First-principles data

Compound & Case & Functional & Remark & Result \\
\hline
freestanding Hf$_{0.5}$Zr$_{0.5}$O$_{2}$ membrane with (001) faces and 6 cation layers, derived from the polar oIII polymorph (Pca2_1) & polar axis c, Hf and Zr in alternate planes, with 1 × (O replaced by N on the positive face and H⁺ added on the negative face) per 26 Å² cell & r²SCAN+rVV10 & not checked against measurements & average bond length of 4-fold coordinated N at the positive polar surface 2.15 Å; average Bader charge of 4-fold coordinated N on the positive polar surface -1.68 e; average bond length of 2-fold coordinated O at the positive polar surface 2.04 Å; average Bader charge of 2-fold coordinated O on the positive polar surface -1.28 e; average bond length of 3-fold coordinated O at the positive polar surface 2.14 Å; average Bader charge of 3-fold coordinated O on the positive polar surface -1.37 e \\
unsupported w-AlN(0001) film (P6_3mc, 6 cation layers) & 2×2 supercell, 3 OH⁻ adsorbed on the positive surface and as many H⁺ on the negative surface per 33 Å² cell & r²SCAN+rVV10 & not checked against measurements & average bond length of 4-fold coordinated N at the positive polar surface 1.91 Å; average Bader charge of 4-fold coordinated N on the positive polar surface -2.37 e; mean length of the bonds from NH to its 3 coordinating metal ions at the positive polar termination 2.01 Å; mean q$_{Bader}$ of NH bound to 3 cations (P+ surface) -1.57 e; mean length of the bonds from NH$_{2}$ to its 2 coordinating metal ions at the positive polar termination 2.02 Å; mean q$_{Bader}$ of NH$_{2}$ bound to 2 cations (P+ surface) -0.83 e \\
unsupported w-GaN(10$\bar{1}$0) film (P6_3mc, 6 cation layers) & 2×1 slab, coverage of 2 NH$_{3}$ per 33 Å² on each face & r²SCAN+rVV10 & not checked against measurements & average bond length of 4-fold coordinated surface N 1.95 Å; mean net Bader charge of surface N coordinated to 4 metal atoms -1.63 e; mean cation–NH bond distance for 3-fold coordinated NH at the surface 1.95 Å; average net charge from Bader analysis of surface NH attached to 3 metal centers -1.08 e; avg. M–NH$_{2}$ bond length (surface NH$_{2}$, bound to 1 cation) 1.89 Å; ⟨q$_{Bader}$⟩ of μ_1-NH$_{2}$ at the surface -0.58 e \\
freestanding HfO$_{2}$ membrane with (011) faces and 8 cation layers, derived from the polar oIII polymorph (Pca2_1) & c is the polar axis, positive surface N-doped and negative surface F-doped, each on 1 of its O sites per 37 Å² cell & r²SCAN+rVV10 & not checked against measurements & mean bond length of N bound to 4 cations (inside the film) 2.13 Å; mean Bader charge of N bound to 4 cations (inside the film) -1.63 e \\
freestanding ZrO$_{2}$ membrane with (001) faces and 6 cation layers, derived from the polar oIII polymorph (Pca2_1) & c is the polar axis, positive surface N-doped and negative surface F-doped, each on 1 of its O sites per 27 Å² cell & r²SCAN+rVV10 & not checked against measurements & mean bond length of N bound to 4 cations (inside the film) 2.12 Å; mean Bader charge of N bound to 4 cations (inside the film) -1.66 e \\